{"compound": "Cl-transfer step from adsorbed MoOCl3 to the Mo(321) surface, MoOCl3* → MoOCl2* + Cl*", "method": "harmonic transition-state theory on optB88-vdW//rev-vdW-DF2", "remark": "the same calculation in rev-vdW-DF2 missed its lab check on barriers; it probably has a faster way to split; no saddle, as the path falls straight to the products", "log10 of the forward rate constant in s⁻¹ (200 °C)": 12.1}